r2SCAN meta-GGA predicts that Sr3Fe8Ge2As6 [Cmm2, no. 35] has an energy of formation of -0.40 eV per atom.

r2SCAN meta-GGA gives SrCu2O2 [I-42d, no. 122] an energy of formation of -1.47 eV per atom.

r2SCAN meta-GGA predicts that Mn4InAl3 [Pmmm, no. 47] has an energy of formation of -0.22 eV per atom.

r2SCAN+rVV10 gives PbPdPtO6 [R3, no. 146] an energy of formation of -0.68 eV per atom.